crystal & symmetry & system & theory & result \\
\hline
LaCo2Ir2B4 & #81 & (100) surface & r2SCAN & surface energy 1.6 J/m2 \\
Pd2SiS4 & P4/nmm & - & a learned potential, on a structure that the potential relaxed and DFT didn't & volume by a learned potential, on a structure that it relaxed and DFT didn't 19.95 Å³ per atom; formation energy by a learned potential, on a structure that it relaxed and DFT didn't -0.526 eV per atom; energy above rivals by a learned potential, on a structure that it relaxed and DFT didn't 68 meV per atom \\
MnRh3Sb4 & C2/m & - & r2SCAN+rVV10 & volume 19 Å³/atom \\
NaSbO3 & #80 & - & r2SCAN & electronic permittivity by r2SCAN 2.74 \\